DFT results

In5Ga2NSb6 (R3m) by PET-OMat-S (machine-learned potential) => min. optical phonon freq. at Γ (imag. as negative) 13.40 cm^-1
AlB4N5 (I-4), -1.5% uniaxial strain along [001] by r2SCAN meta-GGA => hole effective mass (harmonic mean over directions) 0.613 m0, elastic strain energy 2.661 meV atom⁻¹, applied uniaxial stress (σ > 0 for tension) -8.062 GPa
Zr3GeP (P1), Cm order with 38% unlike pairs by DFT (PBEsol) => atomic volume 19.5 Å³ per atom
Ti2Fe2Ir2SnAl (P-4m2), -3% uniaxial strain along [110], other dimensions held by SCAN+rVV10 => electronic DOS in a window of about ±0.2 eV centered on the Fermi energy 0.258 states/eV per atom, spin polarisation of the electronic states near the Fermi level 95.50 %, largest single-site spin moment (m_max) 0.884 μB
PbSi3C2Ge2 (Cm), at 1.5 GPa by r2SCAN meta-GGA => electronic DOS in a window of about ±0.2 eV centered on the Fermi energy 0.231 states/eV per atom
Pd3CoPtNi5 (Pm) by PET-OMat-S (machine-learned potential) => VRH shear modulus G 75.10 GPa, Young's modulus E in the Hill approximation 198.7 GPa, VRH Poisson's ratio 0.323, polycrystalline longitudinal sound velocity 5.043 km s⁻¹, speed of sound (shear waves, polycrystal) 2.581 km s⁻¹, Debye temperature derived from elastic moduli 368.3 K
PbGeSeO6 (P312), on the lattice of PbGeTeO6 by MACE-MPA-0 (machine-learned potential) => bulk modulus K 72 GPa
Co5Pd4Ni (P3m1), -1% uniaxial strain along [1-100] by PET-OMat-S (machine-learned potential) => atomic volume 12.8 Å³ per atom
NaAgBaCoV2O8 (P3m1) by r2SCAN meta-GGA => electronic DOS in a window of about ±0.4 eV centered on the Fermi energy 0.188 states/eV per atom, spin polarisation of the electronic states near the Fermi level -100 %, largest single-site spin moment (m_max) 2.665 μB
FeCoC (P2/m), spins 90° spiral by r2SCAN meta-GGA => total magnetic moment per atom 0.00 μB/atom
Ti4InSn (P-6m2) by SevenNet-0 (machine-learned potential) => bulk modulus K 116 GPa
HfPt2SSe5 (P3m1) by MN12-SX => calculated direct gap E_g,dir 1.553 eV
HfNb2WC3 (R3m), at 6 GPa by SOGGA11 => atomic volume 12.3 Å³ per atom
Fe5Co6Ga (Cmmm) by DFT (PBEsol) => maximum distance from Fe to its first-shell neighbors 2.446 Å
CaSb4 (P21/c) by DFT (PBEsol) => VRH shear modulus G 8.13 GPa, Young's modulus E in the Hill approximation 22.08 GPa, VRH Poisson's ratio 0.358, polycrystalline longitudinal sound velocity 2.708 km s⁻¹, speed of sound (shear waves, polycrystal) 1.273 km s⁻¹
MgAg2F8 (I422) by DFT (PBEsol) => median of the energy distribution of optical transitions 4.015 eV